{"compound": "amorphous Al2O3 with 7.2 OH per nm²", "system": "surface Al atom (bonded to 4 O; 3.1 Å below the adsorbate-free surface's top heavy atom) beside reacted Mo(NMe2)4 (turned into C8H25MoN4 (with H from the slab, on O)), coverage 0.90 per nm²", "method": "HSE06 ΔSCF on r2SCAN+rVV10 geometries", "remark": "its lab check passed, but had no case like this; one small patch, and a learned potential made the glass; the surface is metastable, as it has a lower form; other products may be lower", "core-level Al 2p3/2 binding-energy shift (relative to the substrate's own line) [eV]": 0.27}
{"compound": "clean RuAl(110) surface", "system": "surface Al atom (bonded to 6 Ru and 4 Al, and to Hf of the adsorbate; 0.1 Å above the adsorbate-free surface's top heavy atom) beside intact adsorbed HfCp(NMe2)3, adsorbed at a surface density of 1.00 × 10¹⁴ per cm²", "method": "r2SCAN ΔSCF on r2SCAN+rVV10 geometries", "remark": "its lab check passed, but had no case like this; partly dissociated, with a bond stretched by over 18%; at best metastable, as a reacted form is lower", "core-level Al 2p3/2 binding-energy shift (relative to the substrate's own line) [eV]": 0.45, "initial-state part of the Al 2p3/2 shift (relative to the substrate's own line) [eV]": 0.60, "final-state (screening) part of the Al 2p3/2 shift (relative to the substrate's own line) [eV]": -0.15}